First-principles data

Compound	Symmetry	Method	Remark	Formation energy [eV per atom]	expt.
RuCu	P-6m2	PBEsol	-	0.3	-
tetragonal LiSnP (lithium tin phosphide)	P4/nmm	MACE-MPA-0 (machine-learned potential)	-	-0.1	-
A15 Mo$_3$Ge	-	PBEsol	-	-0.2	formation enthalpy -21 kJ/mol, or -0.0544 eV/atom
chalcopyrite InLiTe$_2$	-	PBEsol	-	-0.6	-
CdZnSe2	P-4m2	MS2	-	-0.6	-
hexagonal HfTaCu$_2$ intermetallic	P$\bar{6}$m2	r2SCAN+SOC	-	0.3	-
tetragonal NbMo$_5$Pt$_2$ intermetallic	P$\bar{4}$m2	r2SCAN	-	-0.2	-
trigonal Ru$_2$IrNi intermetallic	P3m1	LDA	-	0.0	-
cubic ordered K$_{0.75}$Li$_{0.25}$Br	Pm$\bar{3}$m	PBE	-	-1.7	-
cubic LaSc$_3$P$_4$ (lanthanum scandium phosphide)	Pm$\bar{3}$m	PBEsol	-	-1.4	-
cubic La$_4$P$_3$Se	Pm$\bar{3}$m	PBEsol	-	-1.7	-
hexagonal Cu$_2$AgSn intermetallic	P$\bar{6}$m2	r2SCAN+rVV10+SOC	-	0.2	-
L12 Pt$_3$Zn	-	optB88-vdW	-	-0.3	-
chalcopyrite Al$_{0.5}$Ga$_{0.5}$N	-	vdW-DF-C09	doubtful: it includes the strain energy of another functional's geometry	-1.2	-
tetragonal KAlGe (potassium aluminum germanide)	P4/nmm	PET-OMat-S (machine-learned potential)	-	-0.2	-
cubic Cu$_3$Au intermetallic	Fm$\bar{3}$m	PBEsol	-	0.0	Cu3Au (phase not stated): formation enthalpy -6.84 kcal/mol (298.15 K)